DFT results

[BLYP] Nb₂Re₃ intermetallic (C2/m): formation energy per atom = -0.08 eV atom⁻¹
[vdW-DF2] ZrV₂Al₂ intermetallic (P4/mbm): formation energy per atom = -0.17 eV atom⁻¹
[MACE-MPA-0 (machine-learned potential)] ordered Mg₀.₇₅Cd₀.₂₅Se (R3̄m): formation energy per atom = -1.04 eV atom⁻¹
[RPA@r2SCAN] ScAl₂N₃ (scandium aluminum nitride) (Imm2): formation energy per atom = -1.55 eV atom⁻¹
[PBEsol] PdNi₂ZnCd₂ intermetallic (I4mm): formation energy per atom = -0.16 eV atom⁻¹
[SCAN+rVV10] ReO3-type CaHfF₆: formation energy per atom = -4.18 eV atom⁻¹
[LDA] Cu₂HgPbTe₄ (copper mercury lead telluride) (I4̄2m): formation energy per atom = -0.08 eV atom⁻¹
[TM] NbPt₂Zn₃ intermetallic (P4/mmm): formation energy per atom = -0.39 eV atom⁻¹
[r2SCAN] LaLuP₂ (lanthanum lutetium phosphide) (R3̄m): formation energy per atom = -1.78 eV atom⁻¹
[LAK] Mo₈Al₃B (molybdenum aluminum boride) (P422) (remark: doubtful: it includes the strain energy of another functional's geometry): formation energy per atom = -0.04 eV atom⁻¹
[r2SCAN+rVV10] BaPbPtO₃ (barium lead platinum oxide) (C2/m): formation energy per atom = -1.57 eV atom⁻¹
[HSE06] NaLi₂Se₂S₇ (Imm2): formation energy per atom = -0.40 eV atom⁻¹